We ran DFT (PBE) on Ba2ZrSi2O8 [P4bm] (-3% biaxial strain in the (001) plane) and found that its energy relative to the unstrained cell is 17.70 meV/atom and its mean in-plane stress, positive in tension is -5.936 GPa.
We ran PET-OMat-S (machine-learned potential) on GeSiO4 [I-4] (+0.75% biaxial strain in the (110) plane) and found that its energy relative to the unstrained cell is 0.469 meV/atom and its mean in-plane stress, positive in tension is 0.603 GPa.
When monoclinic GaInO₃ [Cm, no. 8] (-3% [010] uniaxial strain) is calculated with PET-OMAD-S (machine-learned potential), the energy relative to the unstrained cell is 7.764 meV/atom and the uniaxial stress, positive in tension is -6.944 GPa.
We ran GFN1-xTB (tight binding) on GaN (gallium(III) nitride) (+2.4% [1-100] uniaxial strain) and found that its energy relative to the unstrained cell is 3.344 meV/atom and its uniaxial stress, positive in tension is 3.450 GPa.
When rhombohedral As₃In₄P [R3m, no. 160] (+3% (0001) biaxial strain) is calculated with GFN1-xTB (tight binding), the energy relative to the unstrained cell is 13.48 meV/atom and the mean in-plane stress, positive in tension is 2.568 GPa.
We ran Stillinger-Weber (force field) on trigonal CdS₆Zn₅ [P3m1, no. 156] (-1.5% (0001) biaxial strain) and found that its energy relative to the unstrained cell is 3.101 meV/atom and its mean in-plane stress, positive in tension is -1.579 GPa.
We ran DFT-LDA on tetragonal BaHf₂O₆Pb [P4/mmm, no. 123] (-2% (001) biaxial strain) and found that its energy relative to the unstrained cell is 16.10 meV/atom and its mean in-plane stress, positive in tension is -9.692 GPa.
We ran DFT (PBEsol) on tetragonal BaCaO₆Ti₂ [P4/mmm, no. 123] (+1% [110] uniaxial strain) and found that its energy relative to the unstrained cell is 0.959 meV/atom and its uniaxial stress, positive in tension is 2.820 GPa.
When orthorhombic Ge₂TiZr [Amm2, no. 38] (-0.75% [100] uniaxial strain) is calculated with PET-OMat-S (machine-learned potential), the energy relative to the unstrained cell is 0.369 meV/atom and the uniaxial stress, positive in tension is -0.899 GPa.
When monoclinic Al₂As₅Ga₂In [Cm, no. 8] (+2% [010] uniaxial strain) is calculated with PET-OMAD-S (machine-learned potential), the energy relative to the unstrained cell is 2.448 meV/atom and the uniaxial stress, positive in tension is 1.662 GPa.
We ran DFT (PBE) on tetragonal O₉Sr₃Ti₂Zr [P4/mmm, no. 123] (+2.4% (001) biaxial strain) and found that its energy relative to the unstrained cell is 14.99 meV/atom and its mean in-plane stress, positive in tension is 7.410 GPa.
When tetragonal PbSi₉ [I-4, no. 82] (under +1.8% shear between [110] and [001]) is calculated with PET-OMAD-S (machine-learned potential), the energy relative to the unstrained cell is 1.192 meV/atom and the shear stress is 0.999 GPa.
We ran MACE-MPA-0 (machine-learned potential) on tetragonal CoFe₂Pd [P4/mmm, no. 123] (under uniaxial strain of +1.6% in the [100] direction, other dimensions fixed) and found that its energy relative to the unstrained cell is 2.294 meV/atom and its uniaxial stress, positive in tension is 3.502 GPa.
We ran CHGNet 0.3.0 (machine-learned potential) on PtPdGeSi [P21/m] (+1% biaxial strain in the (100) plane) and found that its energy relative to the unstrained cell is -16.89 meV/atom and its mean in-plane stress, positive in tension is -0.206 GPa.
We ran MACE-MPA-0 (machine-learned potential) on LaFe4P12 [Im-3] (+2.25% biaxial strain in the (001) plane) and found that its energy relative to the unstrained cell is 16.54 meV/atom and its mean in-plane stress, positive in tension is 7.984 GPa.
We ran PET-OMat-S (machine-learned potential) on niobium iron antimonide half-Heusler (+1.5% [001] uniaxial strain) and found that its energy relative to the unstrained cell is 3.290 meV/atom and its uniaxial stress, positive in tension is 3.885 GPa.
When Si2CGe [P-4m2] (-1% uniaxial strain along [110]) is calculated with DFT (PBEsol), the energy relative to the unstrained cell is 0.862 meV/atom and the uniaxial stress, positive in tension is -1.520 GPa.
We ran MACE-MPA-0 (machine-learned potential) on WMoN [P2/m] (+3% shear strain between [010] and [100]) and found that its energy relative to the unstrained cell is 2.900 meV/atom and its shear stress is 2.604 GPa.
We ran DFT (PBE) on trigonal tellurium (+1% (0001) biaxial strain) and found that its energy relative to the unstrained cell is 0.429 meV/atom and its mean in-plane stress, positive in tension is 0.222 GPa.
We ran SevenNet-l3i5 (machine-learned potential) on tetragonal Ca₆GeO₂Sn [P4/mmm, no. 123] (+2.4% (001) biaxial strain) and found that its energy relative to the unstrained cell is 7.963 meV/atom and its mean in-plane stress, positive in tension is 2.320 GPa.
We ran SevenNet-0 (machine-learned potential) on In3Ga2P5 [R3m] (-4.5% biaxial strain in the (0001) plane) and found that its energy relative to the unstrained cell is 34.97 meV/atom and its mean in-plane stress, positive in tension is -5.354 GPa.
When rhombohedral COV₂ [R-3m, no. 166] (+2% (0001) biaxial strain) is calculated with DFT (PBE) (remark: doubtful: it includes the strain energy of another functional's geometry), the energy relative to the unstrained cell is 0.016 meV/atom.
We ran CHGNet 0.3.0 (machine-learned potential) on orthorhombic GeO₆Si₂ [C222, no. 21] (+3% biaxial strain in (100), no Poisson relaxation) and found that its energy relative to the unstrained cell is 17.26 meV/atom and its mean in-plane stress, positive in tension is 6.089 GPa.
We ran DFT (PBEsol) on rhombohedral GaIn₂O₆Sc [R3, no. 146] (+1% [1-100] uniaxial strain) and found that its energy relative to the unstrained cell is 0.672 meV/atom and its uniaxial stress, positive in tension is 2.011 GPa.
When Bi5SbSe6 [P3m1] (+2.25% shear strain between [1-100] and [0001]) is calculated with PBE+D3(BJ), the energy relative to the unstrained cell is 1.498 meV/atom and the shear stress is 0.768 GPa.
We ran DFT (PBEsol) on tetragonal Br₆CdCs₂Pb [P4/mmm, no. 123] (+3% biaxial strain in (100), no Poisson relaxation) and found that its energy relative to the unstrained cell is 11.14 meV/atom and its mean in-plane stress, positive in tension is 1.501 GPa.
We ran PET-MAD-S 1.6 (machine-learned potential) on antiperovskite InNSc₃ [Pm-3m, no. 221] (-1.5% (001) biaxial strain) and found that its energy relative to the unstrained cell is 4.772 meV/atom and its mean in-plane stress, positive in tension is -3.058 GPa.
When monoclinic Ge₄Si₃Sn₃ [Cm, no. 8] (+2% (11-20) biaxial strain) is calculated with PET-MAD-S 1.6 (machine-learned potential), the energy relative to the unstrained cell is 7.799 meV/atom and the mean in-plane stress, positive in tension is 2.376 GPa.
When rutile germanium oxide (+2% (100) biaxial strain) is calculated with rigid-ion Morse (force field), the energy relative to the unstrained cell is 11.99 meV/atom and the mean in-plane stress, positive in tension is 9.985 GPa.
When rhombohedral AsMgPSi [R3m, no. 160] (-3% (0001) biaxial strain) is calculated with PET-MAD-S 1.6 (machine-learned potential), the energy relative to the unstrained cell is 13.80 meV/atom and the mean in-plane stress, positive in tension is -3.383 GPa.
When orthorhombic BaMgO₇Te₂ [Ama2, no. 40] (+1.5% [100] uniaxial strain) is calculated with PET-OMat-S (machine-learned potential), the energy relative to the unstrained cell is 1.771 meV/atom and the uniaxial stress, positive in tension is 2.549 GPa.
When cubic CoNi₃Si₈ [Pm-3m, no. 221] (under +2.25% shear between [001] and [110]) is calculated with GFN1-xTB (tight binding), the energy relative to the unstrained cell is 0.721 meV/atom and the shear stress is 0.779 GPa.